Ti4IrAu intermetallic [P4/mmm, No. 123] by HSE => incompressibility 173 GPa
Ti2MoAl [Ama2] by PET-MAD-S 1.6 (machine-learned potential) => incompressibility 130 GPa
niobium tungsten sulfide (NbW3S8) [R-3m, No. 166] by BEEF-vdW => incompressibility 30 GPa
Mg2ScAu intermetallic [P4mm, No. 99] by PET-OMat-S (machine-learned potential) => incompressibility 57 GPa
LaSnSbSe6 [P312, No. 149] by GGA-PBEsol => incompressibility 52 GPa
ordered In0.5Ga0.5S0.5Se0.5 [P63mc, No. 186] by rVV10 => incompressibility 30 GPa
ordered Mg0.4Cd0.2Hg0.2Zn0.2Se [Cm, No. 8] by r²SCAN => incompressibility 52 GPa
La3GeTe2 [P-3m1] by PET-OMAD-S (machine-learned potential) => incompressibility 54 GPa